[r2SCAN] Bi1 Hf1 Ni1 (Pmma, no. 51): degree of elongation of the equilibrium particle shape = 1.14, equilibrium morphology flatness = 12.84, relative area of the most exposed facet family in the Wulff construction = 87 %, Wulff-shape surface energy Σγ_hkl A_hkl/ΣA_hkl = 0.214 J m-2, sphericity of the equilibrium crystal shape = 0.38
[r²SCAN+rVV10] Ag2 B1 Ga1 S4 (I-4, no. 82): degree of elongation of the equilibrium particle shape = 1.32, equilibrium morphology flatness = 1, relative area of the most exposed facet family in the Wulff construction = 75 %, Wulff-shape surface energy Σγ_hkl A_hkl/ΣA_hkl = 0.54 J m-2, nanoparticle formation energy (size 5 nm) = -0.399 eV atom⁻¹, sphericity of the equilibrium crystal shape = 0.90
[r2SCAN] Fe3 Sc2 Si1 (P63/mmc, no. 194): degree of elongation of the equilibrium particle shape = 1, equilibrium morphology flatness = 1.03, relative area of the most exposed facet family in the Wulff construction = 27 %, Wulff-shape surface energy Σγ_hkl A_hkl/ΣA_hkl = 2.04 J m-2, nanoparticle formation energy (size 5 nm) = -0.208 eV atom⁻¹, sphericity of the equilibrium crystal shape = 0.98
[r²SCAN+rVV10] Y3Te2S (C2/m): degree of elongation of the equilibrium particle shape = 1.06, equilibrium morphology flatness = 1, relative area of the most exposed facet family in the Wulff construction = 53 %, Wulff-shape surface energy Σγ_hkl A_hkl/ΣA_hkl = 0.731 J m-2, nanoparticle formation energy (size 5 nm) = -1.619 eV atom⁻¹
[r2SCAN] C1 O3 Rb2 (P21/c, no. 14): degree of elongation of the equilibrium particle shape = 1.167, equilibrium morphology flatness = 1.26, relative area of the most exposed facet family in the Wulff construction = 28 %, Wulff-shape surface energy Σγ_hkl A_hkl/ΣA_hkl = 0.28 J m-2, nanoparticle formation energy (size 5 nm) = -1.842 eV atom⁻¹, sphericity of the equilibrium crystal shape = 0.90
[r2SCAN] inverse trirutile Cr2WO6 (P42/mnm, no. 136): degree of elongation of the equilibrium particle shape = 1.27, equilibrium morphology flatness = 1, Wulff-shape surface energy Σγ_hkl A_hkl/ΣA_hkl = 1.46 J m-2, nanoparticle formation energy (size 5 nm) = -2.273 eV atom⁻¹, sphericity of the equilibrium crystal shape = 0.92, area fraction of {001} facets in the Wulff shape = 12 %
[r2SCAN] Co4 Ir3 (Immm, no. 71): degree of elongation of the equilibrium particle shape = 1.01, equilibrium morphology flatness = 1.02, Wulff-shape surface energy Σγ_hkl A_hkl/ΣA_hkl = 2.202 J m-2, nanoparticle formation energy (size 5 nm) = 0.304 eV atom⁻¹
[r2SCAN] Nb3 Si2 (P4/mbm, no. 127): degree of elongation of the equilibrium particle shape = 1, equilibrium morphology flatness = 1.01, relative area of the most exposed facet family in the Wulff construction = 48 %, Wulff-shape surface energy Σγ_hkl A_hkl/ΣA_hkl = 2.212 J m-2, nanoparticle formation energy (size 5 nm) = -0.429 eV atom⁻¹, sphericity of the equilibrium crystal shape = 0.96